crystal, functional, remark, result
Hf monomer at an A step (square microfacet) on Cu(111), transition-state theory on PBEsol with r2SCAN+rVV10's prefactor, "the same calculation in r2SCAN+rVV10 missed its lab check on barriers; the adatom is metastable, as it's lower once it enters or rearranges the surface", hop frequency per pathway for crossing the descending step at 25 °C 5.2e-07 s⁻¹; hop frequency per pathway for crossing the descending step at 100 °C 0.0028 s⁻¹; hop frequency per pathway for crossing the descending step at 250 °C 50 s⁻¹; hop frequency per pathway for crossing the descending step at 400 °C 11000 s⁻¹
isolated Pd adatom at the B-type step (triangular microfacet) on Au(111), transition-state theory on RPBE with r2SCAN+rVV10's prefactor, the same calculation in r2SCAN+rVV10 missed its lab check on barriers, hop frequency per pathway for crossing the descending step at 25 °C 5500 s⁻¹; hop frequency per pathway for crossing the descending step at 100 °C 300000 s⁻¹; hop frequency per pathway for crossing the descending step at 250 °C 2.8e+07 s⁻¹; hop frequency per pathway for crossing the descending step at 400 °C 3.6e+08 s⁻¹
a single Mn adatom at an A step (with a square microfacet) of Rh(111), transition-state theory on PBEsol, the same calculation in r2SCAN+rVV10 missed its lab check on barriers, hop frequency per pathway for crossing the descending step at 25 °C 7100 s⁻¹; hop frequency per pathway for crossing the descending step at 100 °C 350000 s⁻¹; hop frequency per pathway for crossing the descending step at 250 °C 3e+07 s⁻¹; hop frequency per pathway for crossing the descending step at 400 °C 3.5e+08 s⁻¹
a single Sn adatom at an A step (with a square microfacet) of Co(0001), transition-state theory on r2SCAN+rVV10 with RPBE's prefactor, this method missed its lab check on barriers, hop frequency per pathway for crossing the descending step at 25 °C 26 s⁻¹; hop frequency per pathway for crossing the descending step at 100 °C 3200 s⁻¹; hop frequency per pathway for crossing the descending step at 250 °C 790000 s⁻¹; hop frequency per pathway for crossing the descending step at 400 °C 1.7e+07 s⁻¹
isolated Fe adatom at a close-packed step edge of Ag(100), transition-state theory on RPBE with r2SCAN+rVV10's prefactor, "the same calculation in r2SCAN+rVV10 missed its lab check on barriers; the adatom is metastable, as it's lower once it enters or rearranges the surface", hop frequency per pathway for crossing the descending step at 25 °C 20 s⁻¹; hop frequency per pathway for crossing the descending step at 100 °C 3700 s⁻¹; hop frequency per pathway for crossing the descending step at 250 °C 1.5e+06 s⁻¹; hop frequency per pathway for crossing the descending step at 400 °C 4.1e+07 s⁻¹
Ag monomer at an A step (square microfacet) on Pt(111), transition-state theory on RPBE with PBEsol's prefactor, "the same calculation in r2SCAN+rVV10 missed its lab check on barriers; only a scale, as the barrier is under 3 kT", hop frequency per pathway for crossing the descending step at 400 °C 1.2e+11 s⁻¹
Cr monomer at an A step (square microfacet) on Ir(111), transition-state theory on r2SCAN+rVV10, this method missed its lab check on barriers, hop frequency per pathway for crossing the descending step at 25 °C 2.5e+06 s⁻¹; hop frequency per pathway for crossing the descending step at 100 °C 4.1e+07 s⁻¹; hop frequency per pathway for crossing the descending step at 250 °C 9.9e+08 s⁻¹; hop frequency per pathway for crossing the descending step at 400 °C 5.8e+09 s⁻¹